DFT results

crystal, case, method, remark, initial-state Ga 1s core-level shift (CLS) from the mean Ga binding energy in the defect-free film [eV], change in the atom's initial-state Ga 1s binding energy on introducing the defect [eV]
amorphous InGaZnO4 (cooled at 3 K/ps), "Ga atom (bonded to 4 O; 2.70 Å from the defect) at interstitial H (charge +1; as a hydroxyl; nearest metals In at 2.6 Å, Zn at 2.6 Å, In at 2.6 Å, Ga at 2.7 Å and Zn at 2.9 Å)", r2SCAN meta-GGA, "not checked against measurements; a learned potential made the glass; includes a lasting rearrangement of the glass; without the cell's charged background, about 0.2 eV higher per unit of positive charge; with the core hole its sign may differ", -0.07, -0.21